| Compound | Space group | System | Method | Result |
|---|---|---|---|---|
| PdPt3SiGe3 | Pm | biaxial ε_∥ = -1.6%, (010) plane | DFT (PBEsol) | lattice constant a 5.601 Å; b-axis lattice constant 3.717 Å; lattice parameter c 5.997 Å; density 12.47 g/cc; average nearest-neighbor distance 2.460 Å; smallest first-neighbour distance of palladium 2.476 Å |
| Nb2Re2Se7Te | Pm | biaxial ε_∥ = -3%, (001) plane | PBE+D3(BJ) | lattice constant a 5.799 Å; b-axis lattice constant 3.194 Å; lattice parameter c 12.79 Å; density 8.677 g/cc; average nearest-neighbor distance 2.549 Å; smallest first-neighbour distance of selenium 2.480 Å |